Computed values

Within PBEsol, ErSi2 (P6/mmm) (uniaxial strain ε = -1% along [0001]) is found to have a lattice parameter a of 4.031 Å, a length of lattice vector c of 3.765 Å, a volumetric mass density of 7.001 g/cc, a ⟨dNN⟩ of 2.549 Å, a min. Si–1NN distance of 2.327 Å and a maximum first-shell bond length around silicon of 2.327 Å. Experiment gives unstrained ErSi2 (AlB2 type, P6/mmm) a = 3.79, c = 4.085 Å. Experiment gives unstrained ErSi2 (P6/mmm) a density of 7.257 g/cm³ (X-ray).